formula, symmetry, system, functional, remark, Fermi velocity averaged over the Fermi surface [10⁵ m/s]
LaHg2, P6/mmm, -, rVV10, doubtful, 5.041
SnCdSe2, P4/mmm, -2.4% uniaxial strain along [001], PBEsol, doubtful, 6.896